Computed values

ordered IrSn₀.₇₅Ge₀.₂₅ (space group Pm) was studied in DFT-r2SCAN, where its width of hyperbolic range equals 0.00 eV and its mean interband ε2 from 800 to 2500 nm equals 23.

Rb2MnCr2Se6 (space group C2/m) was studied in r²SCAN+rVV10, where its nearest neighbours (Mn–Se) equals 2.50 Å, its nearest neighbours (Cr–Se) equals 2.54 Å and its nearest neighbours (Rb–Se) equals 3.36 Å.

Within r²SCAN+rVV10, Ba3Mg2As4 (space group C2/m) is found to have a bulk modulus of 44 GPa.

Within r²SCAN+rVV10 shifted to the HSE06 gap, K4Br3Cl (space group Pm-3m) is found to have a refractive index at long wavelengths of 1.59, an electronic permittivity of 2.54, a refractive index at 589 nm of 1.62, a Abbe number of 41, an onset of direct absorption at 1 per μm of 5.86 eV and a calculated onset above band gap of 0.01 eV.

Within r²SCAN+rVV10, Ba4AgZn (space group P4/mmm) is found to have a permittivity at 633 nm (ε1) of -4.3 and a permittivity at 633 nm (ε2) of 8.5.

Y₈Ge₃Te₃Se (space group R3̄m) was studied in r²SCAN+rVV10 (remark: metallic, and in good metals electrons carry most of the heat), where its bulk over shear modulus equals 1.53, its longitudinal sound speed equals 4.69 km/s, its transverse sound speed equals 2.77 km/s, its mean sound speed equals 3.07 km/s, its Debye temperature equals 301 K and its minimum lattice thermal conductivity equals 0.62 W/(m K).

Ca₈Ir₂Ga (space group C2/m) was studied in DFT-r2SCAN, where its absorption of a small sphere in water (400 to 700 nm) equals 29 μm²/μm³ and its absorption of a small sphere in water (700 to 1350 nm) equals 7.4 μm²/μm³.

Rh₆In₂Sn₃B₂ (space group P6̄2m) was studied in DFT-r2SCAN, where its permittivity at 633 nm (ε1) equals -0.96 and its permittivity at 633 nm (ε2) equals 18.